Simulation summary

[WC] Zn₆Mg₂Cs₂As₃P₃ (space group C2), C2 site ordering, fraction of unlike pairs = 67% (remark: doubtful: it includes the strain energy of another functional's geometry): ΔE relative to the C2 ordered structure (73% unlike pairs) = -0.160 meV/atom